DFT results

At the r2SCAN+rVV10 level, Fm-3m HfO2(111) on I4/mmm Ca2ZnN2(001) shows an interfacial work of separation of 0.519 J/m², a minimum atom–atom distance between film and substrate of 2.54 Å and an interfacial dipole shift of 0.825 eV.
At the r2SCAN+rVV10 level, a film of rhombohedral LaAlO$_{3}$(11$\bar{2}$0) on InAs(110) shows an interfacial work of separation of 0.778 J/m², a minimum atom–atom distance between film and substrate of 2.17 Å and an interfacial dipole shift of -0.448 eV.